DFT results

compound	symmetry	functional	result
NaCu2AmF8	I422	DFT (r2SCAN)	E_hull 0.0 meV atom⁻¹; cohesive energy per atom 4.29 eV per atom; crystal density 5.89 g/cm^3; formation energy with SOC -2.773 eV per atom
Li4Ho3SbSe8	R-3m	DFT (r2SCAN)	electron eff. mass (ab plane) 0.50 m_e; electron mass parallel to the c-axis 0.74 m_e
orthorhombic As1 Au1 Ba4 O1	#63	r²SCAN+rVV10	stiffness coefficient c44 13.2 GPa; stiffness coefficient c55 26.2 GPa; stiffness coefficient c66 13.4 GPa
monoclinic Co1 Hf1 K1 S3	#11	DFT (r2SCAN)	splitting between the top valence band and the next same-spin band 0.37 eV